Simulation summary

Calculations on orthorhombic BaGaAlSeS3 (Aem2) with PET-OMAD-S+D3(BJ) (machine-learned potential) yield a polycrystalline shear wave velocity of 2.172 km s⁻¹ and an elastic Debye temperature θD of 248.1 K. Calculations on orthorhombic Sc2Pt4SiGe (Amm2) with PET-OMAD-S (machine-learned potential) yield a polycrystalline shear wave velocity of 2.393 km s⁻¹ and an elastic Debye temperature θD of 316.9 K. Calculations on monoclinic Fe6Al2GaB6 (C2/m) with MACE-MPA-0 (machine-learned potential) yield a polycrystalline shear wave velocity of 4.595 km s⁻¹ and an elastic Debye temperature θD of 734.7 K. With DFT-r2SCAN, we obtain for LaYSi2 (Amm2) a polycrystalline shear wave velocity of 3.294 km s⁻¹ and an elastic Debye temperature θD of 376.3 K.